Calculated properties

GaMg3Rh4 (P4/mmm, #123) by MACE-MPA-0 (machine-learned potential) → volume 14.9 Å³ per atom
S2Se2TiW (P-3m1, #164), in the unit cell of NbWS2Se2 by rVV10 → elastic constant C33 51.37 GPa, elastic constant C44 7.79 GPa, Poisson's ratio (Hill average) 0.280
GaN3ScY (Imm2, #44), under an applied pressure of 2.5 GPa by HSE06 hybrid DFT → calculated band gap 1.99 eV
BaO8Sc4Sr (P-31m, #162) by SevenNet-l3i5 (machine-learned potential) → bulk modulus 72 GPa
Pb2Se2TeZn (I-4m2, #119) by AM05 (remark: doubtful: the gap is so narrow that the bands may be inverted) → mean electron mass 0.91 electron masses
BeMgSe4Zn2 (I-42m, #121) by BEEF-vdW → volume 23.0 Å³ per atom
Rh5Sn3 (Cmmm, #65), -3.6% biaxial strain parallel to (001), zero out-of-plane strain by r2SCAN meta-GGA → density of states within about 0.2 eV of the Fermi level 0.537 states/eV per atom, mean in-plane stress, positive in tension -19.04 GPa
Al2Cu2SeTe3 (C2, #5) by GGA-PBEsol → mean electron mass 0.12 electron masses